Computed values

| Formula | Symmetry | Functional | Remark | Energy of mixing from AgInTe2 and AgAlTe2 in the I-42d structure [meV/atom] |
|---|---|---|---|---|
| Ag₄AlIn₃Te₈ | C2 | RPBE | doubtful: it includes the strain energy of another functional's geometry | 0.354 |